{"formula": "GaAlSb2", "sg": "Cm, no. 8", "case": "+0.8% [001] uniaxial strain", "xc": "DFT (PBE)", "directionally averaged hole effective mass (harmonic mean) [mₑ]": 0.132}
{"formula": "CdHgZn2Te4", "sg": "R3m, no. 160", "case": "biaxially strained by +1.5% in the (0001) plane", "xc": "DFT (PBEsol)", "remark": "doubtful: the gap is so narrow that the bands may be inverted", "directionally averaged hole effective mass (harmonic mean) [mₑ]": 0.063}
{"formula": "Cd2SSe", "sg": "P3m1, no. 156", "xc": "GLLB-SC", "directionally averaged hole effective mass (harmonic mean) [mₑ]": 0.387}
{"formula": "AlB2N2P", "sg": "Amm2, no. 38", "xc": "r2SCAN+rVV10", "remark": "doubtful", "directionally averaged hole effective mass (harmonic mean) [mₑ]": 0.651}
{"formula": "W2Se3S", "sg": "Cm, no. 8", "case": "biaxially strained by -3% in the (100) plane", "xc": "PBE+D3(BJ)", "directionally averaged hole effective mass (harmonic mean) [mₑ]": 1.006, "energy relative to the unstrained structure [meV/atom]": 28.59, "average in-plane stress (tensile positive) [GPa]": -8.226}
{"formula": "wurtzite MgO", "xc": "SCAN", "directionally averaged hole effective mass (harmonic mean) [mₑ]": 1.080}
{"formula": "SnHf3O8", "sg": "P3m1, no. 156", "case": "biaxially strained by -0.8% in the (0001) plane", "xc": "DFT-LDA", "directionally averaged hole effective mass (harmonic mean) [mₑ]": 1.642, "energy relative to the unstrained structure [meV/atom]": 1.060, "average in-plane stress (tensile positive) [GPa]": -0.664}
{"formula": "Pb2WMoO8", "sg": "I-4, no. 82", "xc": "DFT (PBE)", "directionally averaged hole effective mass (harmonic mean) [mₑ]": 1.540}
{"formula": "Pb6SeTe5", "sg": "P-3m1, no. 164", "case": "-2% [11-20] uniaxial strain", "xc": "LAK", "remark": "doubtful", "directionally averaged hole effective mass (harmonic mean) [mₑ]": 0.137}
{"formula": "NaLiP2F12", "sg": "R-3m", "xc": "DFT (PBE)", "remark": "doubtful", "directionally averaged hole effective mass (harmonic mean) [mₑ]": 5.317}
{"formula": "SnSi2C3", "sg": "P3m1, no. 156", "xc": "DFT (PBE)", "directionally averaged hole effective mass (harmonic mean) [mₑ]": 0.488, "modulus of rigidity (Hill average) [GPa]": 131.7, "Young's modulus (Voigt–Reuss–Hill average) [GPa]": 315.5, "C11 [GPa]": 367.5, "C12 [GPa]": 83.13}
{"formula": "BiAlO3", "sg": "P6_3/mmc, no. 194", "case": "lattice fixed to that of LuAlO3", "xc": "r2SCAN meta-GGA", "directionally averaged hole effective mass (harmonic mean) [mₑ]": 1.214}
{"formula": "ScAl3O6", "sg": "R3, no. 146", "case": "biaxially strained by -1.5% in the (0001) plane", "xc": "DFT (PBEsol)", "remark": "doubtful", "directionally averaged hole effective mass (harmonic mean) [mₑ]": 2.801}
{"formula": "MgCdZn2S4", "sg": "P3m1", "xc": "mBJ", "directionally averaged hole effective mass (harmonic mean) [mₑ]": 0.790}
{"formula": "Al2PAs", "sg": "R3m, no. 160", "xc": "PBE+D3", "directionally averaged hole effective mass (harmonic mean) [mₑ]": 0.283}
{"formula": "Ba2SrTi3O9", "sg": "P-3m1, no. 164", "xc": "DFT (PBE)", "remark": "doubtful", "directionally averaged hole effective mass (harmonic mean) [mₑ]": 1.156}
{"formula": "ZnS", "sg": "P3m1, no. 156", "xc": "revPBE", "directionally averaged hole effective mass (harmonic mean) [mₑ]": 0.392, "measured": "ZnS (phase not stated): hole mass = 0.57 m_e (weighted average)"}
{"formula": "Cd3ZnTe2Se2", "sg": "Cmm2, no. 35", "xc": "DFT (PBEsol)", "directionally averaged hole effective mass (harmonic mean) [mₑ]": 0.102}
{"formula": "CdSnO3", "sg": "C2/m, no. 12", "xc": "DFT (PBE)", "remark": "doubtful", "directionally averaged hole effective mass (harmonic mean) [mₑ]": 1.505}
{"formula": "Mg5ZnO6", "sg": "C2/m, no. 12", "case": "(010) in-plane biaxial strain of +1.5%, no out-of-plane cell relaxation", "xc": "revPBE+D3(BJ)", "remark": "doubtful", "directionally averaged hole effective mass (harmonic mean) [mₑ]": 1.632}
{"formula": "Cs2HgSe", "sg": "Fm-3m, no. 225", "xc": "PBE+D3(BJ)", "remark": "doubtful", "directionally averaged hole effective mass (harmonic mean) [mₑ]": 0.977}
{"formula": "Sn5MgO6", "sg": "Pm, no. 6", "xc": "rSCAN", "directionally averaged hole effective mass (harmonic mean) [mₑ]": 0.860}
{"formula": "B6PN5", "sg": "P31m, no. 157", "xc": "r2SCAN meta-GGA", "directionally averaged hole effective mass (harmonic mean) [mₑ]": 0.629}
{"formula": "β-quartz SiO2", "case": "+1% [0001] uniaxial strain", "xc": "DFT (PBE)", "remark": "doubtful", "directionally averaged hole effective mass (harmonic mean) [mₑ]": 2.698}